Simulation summary

tetragonal KLaScTaO₆ (P4mm) was studied in PBEsol, where its E_form equals -3.16 eV/atom.